First-principles data

When CuK7F9 in C2/m, #12 is calculated with r²SCAN, the density is 2.76 g/cc and the cohesion energy is 3.79 eV/atom.

When In5AgSe8 in P-42m, #111 is calculated with PBE, the density is 5.18 g/cc, the decomposition energy ΔE_d (compound minus competing phases) is -1 meV per atom and the cohesion energy is 3.01 eV/atom.